Calculated properties

CaPd2Ga3 in P6/mmm was studied in r²SCAN+D3(BJ)-ATM, where its DOS within ~0.4 eV of E_F equals 0.402 states/eV per atom.
A nanosheet of ordered Mg0.5Cd0.5I2 in P2/m (2 layers) was studied in TASK, where its electron affinity equals 3.40 eV.
Within DFT (PBEsol), N-site C (C_N) (site 4 of 4) in ordered Ta0.875Nb0.125N in C2 (1 in 24) is found to have a substitutional energy of 1.75 eV.
Within HSE06 hybrid DFT, Pd8AgTe2 in C2/m (remark: doubtful: it includes the strain energy of another functional's geometry) is found to have a ΔH_f of -0.35 eV atom⁻¹.
Within PBEsol+SOC, KTmS2 in R-3m is found to have a magnetic moment per atom of 0.44 μB per atom.
Ir7NiSn2Ge2 in Cm was studied in DFT-LDA, where its DOS within ~0.4 eV of E_F equals 0.688 states/eV per atom.
A (10-10)-oriented film of Ag5Pt (about 13 Å thick ({11-20} on the underlying hexagonal axes), with Au for the outermost Ag) was studied in DFT (PBEsol), where its E_vac − E_F equals 5.14 eV.
Within DFT (PBEsol), Pd5LaCaP2 in P4/mmm is found to have a DOS within ~0.4 eV of E_F of 0.256 states/eV per atom.